Calculated properties

formula & method & result \\
\hline
MoC(10-10) [P-6m2] on CrSi$_2$(10-10) [P6$_2$22] & r2SCAN+rVV10 & shortest distance across 1.87 Å \\
Fm-3m Ag(111) on I41/amd YPO4(110) & r2SCAN+rVV10 & shortest distance across 2.41 Å; interface dipole 0.140 eV \\
YGe(001) [Cmcm] on Ge$_2$As$_2$Te$_5$(0001) [P-3m1] & r2SCAN+rVV10 & shortest distance across 2.88 Å; interface dipole -1.29 eV \\
Co$_2$MnGe(110) [Fm-3m] on Na$_2$Se(110) [Fm-3m], coincidence cell 2 & r2SCAN+rVV10 & shortest distance across 2.47 Å; interface dipole 2.09 eV \\
P63/mmc Ti2AlC(0001) on Amm2 BaTiO3(100) & r2SCAN+rVV10 & shortest distance across 2.06 Å; interface dipole 0.660 eV \\
NdGa$_2$(0001) [P6/mmm] on Ag$_4$SiO$_4$(101) [P4$_2$/n] & r2SCAN+rVV10 & shortest distance across 2.31 Å; interface dipole -1.06 eV \\
LaAlO$_3$(01-12) [R-3c] on Si(100) [Fd-3m], coincidence cell 3 & r2SCAN+rVV10 & shortest distance across 1.65 Å \\
C(0001) [P6$_3$/mmc] on In$_2$Ge$_2$O$_7$(010) [C2/m] & r2SCAN+rVV10 & shortest distance across 2.81 Å; interface dipole -0.746 eV \\
Au(111) [Fm-3m] on Cu$_3$TaS$_4$(110) [P-43m] & r2SCAN+rVV10 & shortest distance across 2.52 Å \\
Bi$_4$Se$_3$(0001) [R-3m] on MgCl$_2$(0001) [P-3m1] & r2SCAN+rVV10 & shortest distance across 3.76 Å; interface dipole 0.189 eV \\
SrSn(010) [Cmcm] on Cu$_3$TaSe$_4$(110) [P-43m] & r2SCAN+rVV10 & shortest distance across 2.49 Å; interface dipole -1.24 eV \\
Ti$_3$Al(0001) [P6$_3$/mmc] on MoSe$_2$(0001) [P6$_3$/mmc] & r2SCAN+rVV10 & shortest distance across 2.51 Å; interface dipole -0.284 eV \\
Na(110) [Im-3m] on AlInN$_2$(010) [Pmc2$_1$] [wurtzite (10-10)] & r2SCAN+rVV10 & shortest distance across 2.47 Å; interface dipole -1.46 eV \\
Ni$_3$S$_2$(10-11) [R32] on BaWO$_4$(001) [I4$_1$/a] & r2SCAN+rVV10 & shortest distance across 2.06 Å; interface dipole 0.810 eV \\
Au(110) [Fm-3m] on BaCu$_2$S$_2$(101) [Pnma] & r2SCAN+rVV10 & shortest distance across 2.51 Å; interface dipole 0.678 eV \\
P42/mnm RuO2(100) on P63/mmc AgCoO2(0001) & r2SCAN+rVV10 & shortest distance across 1.99 Å; interface dipole 1.53 eV \\